DFT results

According to TASK, the O interstitial near the amorphous Al2O3/monolayer MoS2 interface (2.1 Å into the amorphous Al2O3 from interface 1, bonded to 1 Al + 1 O at charge +2, bonded to 2 Al + 1 H at charge -2) (remark: one site in one model; a metastable level in HSE06; the glass itself may hold the carrier; includes a wider rearrangement of the stack; not converged with the cell's size; an unsure charge correction; its depth differs with its charge; the same calculation in HSE06 missed its lab check) has a thermodynamic charge transition level ε(+2/+1) relative to the valence band maximum of monolayer MoS2 of 0.62 eV.